| Crystal | Symmetry | Theory | Result | observed |
|---|---|---|---|---|
| Na₁₅CuSi₁₆O₁₆N₁₆ | P1, triclinic | DFT-r2SCAN | ΔHf -1.87 eV per atom | - |
| Bi2MoO6 | P21 | r2SCAN+rVV10 | ρ 7.59 g/cm3; energy relative to the most stable decomposition products 47 meV atom⁻¹; cohesive energy Ec 4.86 eV per atom | Bi2MoO6 (γ, Pca21): density = 8.26 g/cm³ (observed density) |